Simulation summary

Formula, Case, Functional, Remark, "Vertical defect level above the valence band edge of amorphous La2O3, charge state +2 to +1 [eV]", "Vertical defect level above the valence band edge of amorphous La2O3, charge state +1 to +2 [eV]", "Total mass-weighted displacement, +2/+1 [amu^½ Å]"
O vacancy in the vicinity of the a-HfO2/a-La2O3 interface, "distance to interface 1 = 5.7 Å, in a-La2O3, La coordination number 4", HSE06, one site in one model; a metastable level; the glass itself may hold the carrier; the defect moves or rebonds away from this site; a nearby site is lower; a lower state of another sort isn't counted; not converged with the cell's size; a lower structure may be missing; this method missed its lab check; includes rebonding, 4.68, 2.46, 11.4